When a 2D sheet of Bi3Sb2AsSe3Te6 is calculated with LDA (remark: doubtful), the CBM depth below vacuum is 4.88 eV.
We ran PBE on a (010)-oriented surface of NbScY2O7 [Cm, #8] (9.6 Å thin film) and found that its CBM depth below vacuum is 1.88 eV.
When a 2D sheet of GeBi2Te4 [R3m, #160] (1L) is calculated with rSCAN (remark: doubtful), the CBM depth below vacuum is 4.18 eV.
We ran HSEsol on a 2D sheet of ordered Hf0.5Ti0.5AsBr [Pm, #6] (number of layers: 2) (remark: doubtful) and found that its CBM depth below vacuum is 3.61 eV.
We ran PBEsol on a (10-10)-oriented surface of ZrSiC2 [P63mc, #186] (11.5 Å thin film) and found that its CBM depth below vacuum is 3.01 eV.
We ran LDA on a sheet of CdNi2Br6 [C2/m] (2 layers) and found that its CBM depth below vacuum is 5.61 eV.
We ran r2SCAN+rVV10 on a 2D sheet of GeSb2Se2Te2 [R3m, #160] (1L) (remark: doubtful) and found that its CBM depth below vacuum is 5.15 eV.
We ran r2SCAN+D3(BJ) on a sheet of W2SSe3 [C2/m] (2 layers) and found that its CBM depth below vacuum is 3.60 eV.